Calculated properties

Crystal & Symmetry & System & Functional & Remark & Result \\
\hline
one bromine atom introduced into the amorphous WN structure & - & in one cell, at the most stable site, with nearby atoms W 2.62, W 2.65, N 2.77, N 2.97, W 2.99, W 3.03, W 3.06, W 3.10, W 3.26, W 3.27 Å away, without zero-point energy & r²SCAN & not checked against measurements; the glass itself settled at a site, which makes this unsure; a most stable site has a host atom moved to another place, and a lower one may have been missed; a learned potential made the glass & ΔE_sol per atom from Br2(g) at the lowest-energy site -0.33 eV \\
amorphous In-Ga-Zn oxide (In:Ga:Zn = 3:2:1) & - & O atom (bonded to 4 In at 2.07 to 2.30 Å), defect-free, quenched sample 6 & HSE06 on r2SCAN geometries & such values missed their lab check; a learned potential made the glass & ¹⁷O quadrupolar coupling constant C_Q -1.72 MHz \\
cleavage of the Si–Sb bond between SiH2(OH) and SbH2 by NH2O⁻ (aq), cluster model of antimony-doped Si & - & 3 further explicit waters, etchant at 1 mol/L, associative path & ωB97M-V/SMD//B3LYP-D4 & this method missed its lab check & relative electronic energy of the pre-reactive complex (separated reactants set to zero) -75.0 kJ/mol; TS1 electronic energy relative to the free reactants (Si-O bond forms) -49.2 kJ/mol; electronic energy of adduct IM1 with respect to the separated reactants -84.9 kJ/mol; E_el(TS2, Si–Sb cleavage) − E_el(separated reactants) -83.3 kJ/mol; ΔE_elec of INT2 (bond broken, new group on the center) vs. separated reactants -112.6 kJ/mol; electronic energy of TS3 (H transfer) relative to the separated reactants -66.5 kJ/mol \\
cristobalite-like germanium(IV) selenide & I-42d & gold substitutional on germanium (Au_Ge) & G₀W₀@r2SCAN + r2SCAN+rVV10 relaxation energies & spin-orbit coupling matters here, and is left out; less sure for a partly filled d or f shell; not converged with the cell's size; not checked against measurements & (+/0) defect level above the top of the valence band 0.40 eV; (0/-) defect level above the top of the valence band 0.81 eV; (-/2-) defect level above the top of the valence band 1.84 eV \\
O-vacancy defect near the HfO2(100) (orthorhombic)/Al2O3 (amorphous) interface & - & 0.1 Å into the amorphous Al2O3 from interface 2, at a site bonded to 2 Al + 2 Hf & HISS & one site in one model; shallow levels aren't counted; a lower structure may be missing & favoured charge state with the Fermi level at the valence band edge of orthorhombic HfO2 2 e; favored charge state at E_F = E_C of orthorhombic HfO2 -2 e \\
bixbyite In2O3 exposing an adsorbate-free (111) plane & - & surface In atom (bonded to 5 O, and to O of the adsorbate; 0.9 Å below the adsorbate-free surface's top heavy atom) beside intact adsorbed MeOH, coverage 0.56 per nm² & PBEsol ΔSCF on r2SCAN+rVV10 geometries & - & In 3d5/2 binding energy shift relative to the substrate peak -0.07 eV \\
excess Ta atom in non-crystalline Si2N2O & - & charge +3, mean over cells' lowest sites & r²SCAN & this method missed its lab check; a learned potential made the glass; the guest binds to a flaw of the glass in some cells & d_min(Ta–X), X = any neighbouring atom 1.91 Å \\
the gas-phase dissociative ionization e⁻ + SbH2(OtBu) → SbH(OtBu)⁺ + H + 2 e⁻ & - & - & B2GP-PLYP-D3(BJ)//ωB97X-D3(BJ) & not checked against measurements & thermochemical threshold at 0 K 9.94 eV \\
gaseous TeH(OtBu) & - & name: (tert-butoxo)hydridotellurium & ωB97X-D3(BJ) & - & Te partial atomic charge (Hirshfeld) 0.16 e; charge from Hirshfeld population analysis on the lone H bound to the central Te -0.01 e; OtBu Hirshfeld charge -0.15 e \\
a free-standing (110) film of 6 cation layers cut from tetragonal (P42/nmc) HfO2 & - & indexed on a 3.6 × 3.6 × 5.2 Å cell, with 2 NH3 taken up on each face per 26 Å² cell & r2SCAN on r2SCAN+rVV10 geometries & not checked against measurements; it may have no barrier to the lower form; sensitive to the arrangement of H; only metastable & abs. face-to-face vacuum-level offset 0.02 eV \\
the gas-phase dissociation Cr(CO)4(NH3)⁺ → Cr(CO)4 + NH3⁺ & - & - & ωB97M-V//ωB97X-D3(BJ) & not checked against measurements; far from the other functionals; the double hybrid and the other functionals disagree; a ground state's spin is unsure & D(0 K) 4.99 eV \\
gas-phase ion-pair formation e⁻ + Co(CO)2(NO)(py) → Co(CO)2(py)⁺ + NO⁻ + e⁻ & - & py: pyridine & r2SCAN-D4//ωB97X-D3(BJ) & not checked against measurements & thermochemical threshold at 0 K 8.34 eV \\
elementary step Ir(MeNC(Me)NMe)(CO)2* → Ir(CH3NC(CH3)NCH2)(CO)2* + H* on an B-precovered (23.0 nm⁻²) Ir(111) slab & - & 1.61 nm² cell, Me-amd: N,N'-dimethylacetamidinate & RPBE//rev-vdW-DF2 & the surface itself rearranges; the layer rearranges into a lower form than its reference; the search may have missed a lower arrangement of the layer & transition-state energy relative to the gas-phase reactant 0.29 eV \\
amorphous In-Ga-Zn oxide (In:Ga:Zn = 2:3:1) & - & O atom (bonded to 1 In, 1 Ga and 2 Zn; 2.90 Å from the defect) at an O vacancy holding one H (charge +1; as H on metal; the missing O was bonded to 2 Ga and 1 Zn; nearest metals Ga at 1.7 Å, Zn at 2.2 Å, Ga at 2.2 Å, Zn at 2.8 Å and Ga at 3.2 Å) & r²SCAN & such values missed their lab check; a learned potential made the glass; includes a lasting rearrangement of the glass & ¹⁷O quadrupolar coupling constant C_Q 3.16 MHz; electric-field-gradient (EFG) asymmetry η 0.73 \\
cobalt monosilicide & P213 & isolated 3.07 nm thick (100) slab, 56 atomic layers, both faces Co/Si-terminated and cut 1.32 Å above the next Co/Si layer & RPBE on rescaled r2SCAN geometries & this method missed its lab check on elements' work functions & WF 4.56 eV \\
(Dy + F)-doped rutile TiO2 (16-f.u. cell, 1 Ti replaced with Dy, 1 O replaced with F) & - & lowest arrangement found, stress-free, space group Cm, the ideal rutile cell's axes a ≤ b, single domain at 0 K and fixed strain & LDA & the same calculation in r2SCAN+rVV10 missed its lab check; the rutile cell can't hold a distortion that may lower it; the cell is polar, so this may be a frozen ferroelectric's response; undoped rutile TiO2 comes out much too soft & large-signal ε_r (E ∥ c, ±1 MV/cm) 221; polarization change ΔP along c under an applied field of 1 MV/cm 19.52 μC cm⁻²; ESD at 1 MV/cm along c 9.35 J/cm³ \\
iridium monosilicide & Pnma & interstitial iodine (I_i) diffusion, at rest I takes a site of Si and pushes that atom out, in the slowest direction, along [100] & RPBE + harmonic transition-state theory on rescaled r2SCAN geometries and vibrations & not checked against measurements; the lowest interstitial has a host atom off its site, which may take a high barrier to reach; the small cell strains the interstitial, raising its energy; the small cell strains the saddle, raising its energy; one saddle of the network is mostly a move of host atoms, with an assumed prefactor; a lower path may have been missed; most of the impurity would be trapped at vacancies, so a measured diffusivity would be lower; reaching this path from the most stable site may cost more & log₁₀ D (D in m²/s) at 100 °C -42.8; log₁₀ D (D in m²/s) at 400 °C -26.7; log₁₀ D (D in m²/s) at 800 °C -19.4; apparent activation energy of the diffusion coefficient at 400 °C 2.66 eV; base-10 logarithm of the Arrhenius prefactor for diffusion in m²/s at 400 °C -6.7 \\
tantalum(III) nitride & P-6m2 & cleavage fracture on a (10-10) plane decorated with Al_Ta substitutional defects, WC-type structure, 2.95 Al per nm² or 1 per 4 primitive cells of the plane, neutral cell, cut between atomic planes 1.70 Å apart, with N outermost on one side and Ta on the other, with Al in the crystal before cleaving & r²SCAN & r2SCAN probably overstates the clean faces' magnetism & q_Bader(Al) 2.29 e; minimum Al-N distance 2.203 Å; elongation along the sheet normal -0.03 Å \\
gaseous BF3(SMe2) & - & name: (dimethyl sulfide)trifluoroboron & binary-encounter-Bethe (BEB) theory on G0W0 levels//ωB97X-D3(BJ) & not checked against measurements & energy of the electron-impact ionisation cross-section maximum 90 eV \\
4H-SiC(000-1):H (1 ML, one H per top C atom) & - & etch step (*Si)3CH + Cl(g) → (*Si)3C• + HCl(g) (Cl• taking H), 0.98 nm² cell & r2SCAN+rVV10 & on the hexagonally stacked one of this polytype's two terraces; without the halogen atom's spin-orbit coupling & ZPVE correction to ΔE_rxn (separated products relative to separated reactants) -0.11 eV \\
Rh(100) slab, initially bare, with N surface coverage of 3.5 atoms per square nanometre & - & reaction 1/2 N2(g) → N(surface), 1.15 nm² cell & RPBE//r2SCAN+rVV10 & r2SCAN+rVV10 missed its lab check & average reaction energy from zero to this coverage -0.13 eV; average reaction energy from 0.9 per nm² to this coverage -0.13 eV \\
GaSe multilayer of 4 layers with stacking sequence AbbA, BccB, CbbC, BaaB & - & sites lettered from the bottom, anions in capitals & r2SCAN+rVV10 & - & a (constrained to the monolayer lattice constant a_ML) 3.751 Å \\
gas-phase reaction Ti(iBu)(OMe)3 → Ti(OMe)3 + iBu & - & - & a collision-limit estimate on ωB97M-V//PBE0-D3(BJ) & not checked against measurements & common logarithm of an upper bound on the high-pressure-limit rate constant in s⁻¹ at 200 °C -3.2; common logarithm of an upper bound on the high-pressure-limit rate constant in s⁻¹ at 300 °C 1.1; common logarithm of an upper bound on the high-pressure-limit rate constant in s⁻¹ at 400 °C 4.0 \\
amorphous In-Ga-Zn oxide (In:Ga:Zn = 2:1:3) & - & Zn atom (bonded to 4 O; 3.26 Å from the defect) at interstitial H (charge +1; as a hydroxyl; nearest metals Zn at 2.4 Å, Ga at 2.4 Å, In at 2.4 Å, Zn at 2.6 Å and In at 2.7 Å) & r²SCAN & such values missed their lab check; a learned potential made the glass; includes a lasting rearrangement of the glass & ⁶⁷Zn quadrupolar coupling constant C_Q 9.6 MHz; electric-field-gradient (EFG) asymmetry η 0.80 \\
α-cristobalite SiO2(101) slab with single (Q3) silanols at a coverage of 4.9 nm⁻² & - & C atom (in C10H15Sr; bonded to 3 C and Sr; one of 5 alike) of reacted Sr(C5Me5)2 (split into C10H15Sr (on O) and C10H16 (with H from the slab, with no bond to the surface)), coverage 0.61 per nm² & PBEsol ΔSCF on r2SCAN+rVV10 geometries & its lab check passed, but had no case like this; other products may be lower & BE(C 1s) relative to E_vac of the surface prior to adsorption (single-line experimental calibration) 288.68 eV \\
formation of [Ge(C2H3O2)2(OH)3]⁻ and H2O from [Ge(C2H3O2)(OH)4]⁻ and C2H4O2 in aqueous media & - & ligand, in any protonation state: acetate & DLPNO-CCSD(T)/CBS//B3LYP-D4 plus ωB97M-V/SMD solvation with no outer waters & not checked against measurements, and ωB97M-V/SMD's mean absolute error on binding constants is 9.3 log units & log K at 25 °C -0.4 \\
dissociation of aqueous [Ca(NH2OH)(H2O)7]²⁺ into [Ca(NH2OH)(OH)(H2O)6]⁺ and H⁺ & - & ligand, in any protonation state: hydroxylamine & r2SCAN-D4/SMD//B3LYP-D4 with no outer waters and a literature proton hydration energy & the same calculation in ωB97M-V/SMD missed its lab check; the method's mean absolute error on like measurements is 4.0 log units & −log K_a at 25 °C 11.1 \\
protonolysis reaction ScHCl2(g) + H2(g) → ScH2Cl(g) + HCl(g) & - & - & collision-limit rate theory on r2SCAN-D4//ωB97X-D3(BJ) & the same calculation in ωB97M-V missed its lab check on rates; no saddle was found, and the real rate may be far lower & log10 rate constant (upper bound, cm3 molecule-1 s-1, 100 °C, high-P limit) -40.0; log10 rate constant (upper bound, cm3 molecule-1 s-1, 200 °C, high-P limit) -33.2; log10 rate constant (upper bound, cm3 molecule-1 s-1, 300 °C, high-P limit) -28.8; log10 rate constant (upper bound, cm3 molecule-1 s-1, 400 °C, high-P limit) -25.7 \\
HCl on the Si-terminated (111) surface of NiSi2 precovered with 9.5 Cl/nm² & - & 1.15 nm² cell & optB88-vdW//rev-vdW-DF2 & the same calculation in rev-vdW-DF2 missed its lab check on clean surfaces; the surface itself rearranges & energy of adsorption (negative = exothermic) -0.24 eV; weakening of adsorption relative to the clean surface (positive if weaker) -0.01 eV \\
monoclinic gallium sesquioxide & - & zinc substitutional on gallium (Zn_Ga), on the Ga site with 4 O neighbours at a mean 1.84 Å, net spin 1 μB at charge 0 and 0 μB at charge -1, in a metastable form at charge -1 & HISS & - & total mass-weighted distortion ΔQ (0/-1) 2.91 amu^½ Å; maximum atomic displacement between charge states 0 and -1 0.22 Å \\
Bi_Ru substitutional defect in amorphous Ru70Ta30 & - & mean over sites & r²SCAN & this method missed its lab check; a learned potential made the glass; only 1 site gave a value; sites were chosen for an easy hop of the host's atom & ΔQ relative to Ru self-diffusion (ΔE_m − E_b, vacancy mechanism, E_b > 0 for attraction) -1.13 eV \\
one Se atom on isolated graphene with one C6 ring removed and the dangling bonds of its 6 rim carbons each saturated by one H & - & - & rev-vdW-DF2 on r2SCAN+rVV10 geometries & r2SCAN+rVV10 missed the one such barrier measured; partly strain, at r2SCAN+rVV10's lattice constant & transition-state energy for permeation relative to the free atom -0.09 eV \\